ZnMoN$_{2}$ [P6$_{3}$mc] by vdW-DF3-opt1 => density of states within about 0.2 eV of the Fermi level 0.036 states/eV per atom
Nb$_{2}$Al [I4/mmm] by PET-OMat-S (machine-learned potential) => volume 17.7 Å³/atom